Simulation summary

Calculations on amorphous Y67Hf19Zr14 oxide with r²SCAN with HSE06's shift (remark: a learned potential made the glass) yield a calculated Tauc gap of 5.29 eV and a refractive index at 633 nm of 2.032.
Calculations on amorphous As29Te44Se27 with r²SCAN with HSE06's shift (remark: a learned potential made the glass; this method failed a lab check: Tauc gap, between like materials) yield a calculated Tauc gap of 0.943 eV.
With r²SCAN with HSE06's shift, we obtain for a-Ta2O5-SiO2-TiO2 (molar ratio 47.1:27.9:25) (remark: a learned potential made the glass) a calculated Tauc gap of 4.58 eV and a refractive index at 633 nm of 2.011.
Calculations on a-ZrO2-HfO2-BaO (molar ratio 54:38:8) with r²SCAN with HSE06's shift (remark: a learned potential made the glass) yield a calculated Tauc gap of 5.17 eV and a refractive index at 633 nm of 2.114.
With r²SCAN with HSE06's shift, we obtain for a-Zr0.63Hf0.25Lu0.12O1.53N0.27 (remark: a learned potential made the glass) a calculated Tauc gap of 3.80 eV and a refractive index at 633 nm of 2.264.
With r²SCAN with HSE06's shift, we obtain for a-Te47Sb40Ge13 (remark: a learned potential made the glass; this method failed a lab check: Tauc gap, between like materials) a calculated Tauc gap of 0.426 eV.
With r²SCAN with HSE06's shift, we obtain for a-B0.67Mg0.33O0.64N0.46 (remark: a learned potential made the glass) a calculated Tauc gap of 5.08 eV and a refractive index at 633 nm of 1.722.
With r²SCAN with HSE06's shift, we obtain for a-HfO2-SiO2-Ta2O5 (molar ratio 41.4:40.2:18.3) (remark: a learned potential made the glass) a calculated Tauc gap of 5.20 eV and a refractive index at 633 nm of 1.863.
With r²SCAN with HSE06's shift, we obtain for a-ZrO2-SiO2 (47 mol% SiO2, balance ZrO2) (remark: a learned potential made the glass) a calculated Tauc gap of 5.39 eV and a refractive index at 633 nm of 1.836.
Calculations on a-Te40Si37Ge23 with r²SCAN with HSE06's shift (remark: a learned potential made the glass; this method failed a lab check: Tauc gap, between like materials) yield a calculated Tauc gap of 0.782 eV.
With r²SCAN with HSE06's shift, we obtain for a-Hf0.75Zr0.19Si0.06O0.88N0.75 (remark: a learned potential made the glass) a calculated Tauc gap of 3.31 eV and a refractive index at 633 nm of 2.441.
With r²SCAN with HSE06's shift, we obtain for amorphous Al34Ba30La28Si8 oxide (remark: a learned potential made the glass) a calculated Tauc gap of 5.33 eV and a refractive index at 633 nm of 1.828.
Calculations on amorphous Ti73Ge18Si9 oxide with r²SCAN with HSE06's shift (remark: a learned potential made the glass) yield a calculated Tauc gap of 4.12 eV and a refractive index at 633 nm of 2.180.
Calculations on a-HfO2-ZrO2-Y2O3 (molar ratio 55.9:32.4:11.7) with r²SCAN with HSE06's shift (remark: a learned potential made the glass) yield a calculated Tauc gap of 5.33 eV and a refractive index at 633 nm of 2.098.
Calculations on a-Ta2O5-SiO2 (molar ratio 63.9:36.1) with r²SCAN with HSE06's shift (remark: a learned potential made the glass) yield a calculated Tauc gap of 4.82 eV and a refractive index at 633 nm of 1.974.
Calculations on amorphous Al59Si41 oxynitride with 46% N with r²SCAN with HSE06's shift (remark: a learned potential made the glass) yield a calculated Tauc gap of 4.88 eV and a refractive index at 633 nm of 1.835.
With r²SCAN with HSE06's shift, we obtain for a-Te66Ge29As5 (remark: a learned potential made the glass; this method failed a lab check: Tauc gap, between like materials) a calculated Tauc gap of 0.577 eV.
With r²SCAN with HSE06's shift, we obtain for a-Al0.58Zr0.42O0.73N0.65 (remark: a learned potential made the glass) a calculated Tauc gap of 3.43 eV and a refractive index at 633 nm of 2.238.
With r²SCAN with HSE06's shift, we obtain for a-In2O3-GeO2-SnO2-Al2O3 (molar ratio 34.3:29.2:24.8:11.7) (remark: a learned potential made the glass) a calculated Tauc gap of 2.70 eV and a refractive index at 633 nm of 1.968.
Calculations on a-La₂₃.₃Y₁₅.₅Sr₄.₃O₄₅.₅N₁₁.₄ with r²SCAN with HSE06's shift (remark: a learned potential made the glass) yield a calculated Tauc gap of 3.29 eV and a refractive index at 633 nm of 2.190.
Calculations on amorphous SiO2-doped ZrO2 (24 mol% SiO2) with r²SCAN with HSE06's shift (remark: a learned potential made the glass) yield a calculated Tauc gap of 5.37 eV and a refractive index at 633 nm of 2.009.
With r²SCAN with HSE06's shift, we obtain for a-Ta2O5-Nb2O5 (49 mol% Nb2O5, balance Ta2O5) (remark: a learned potential made the glass) a calculated Tauc gap of 4.30 eV and a refractive index at 633 nm of 2.141.
Calculations on a-Si0.61Al0.39O1.18N0.42 with r²SCAN with HSE06's shift (remark: a learned potential made the glass) yield a calculated Tauc gap of 5.50 eV and a refractive index at 633 nm of 1.713.
Calculations on amorphous Hf84Zn16 oxide with r²SCAN with HSE06's shift (remark: a learned potential made the glass) yield a calculated Tauc gap of 5.36 eV and a refractive index at 633 nm of 2.092.